Simulation summary

CaNiF6 (space group R-3), +3.6% biaxial strain in the (11-20) plane / SCAN / calculated direct gap E<sub>g</sub>,dir 2.578 eV